First-principles data

crystal	system	functional	remark	estimated outward kinetic energy of the ejected H atom after a recoil of 3.258 eV [eV]	estimated outward kinetic energy of the ejected H atom after a recoil of 4.71 eV [eV]
(110)-oriented molybdenum with 1.2 × 10¹⁴ hydrogen atoms/cm² added to its bare surface	recoil ejection of H from the surface, H recoil perpendicular to and away from the surface, outermost site, 3 H–Mo surface bonds, cell area 0.84 nm², 0 K	r2SCAN molecular dynamics	not checked against measurements	0.08	1.55